- LuNbSi (P4/nmm), constrained to the YNbSi lattice: PBEsol (remark: without LO-TO splitting) highest zone-center phonon frequency 299 cm-1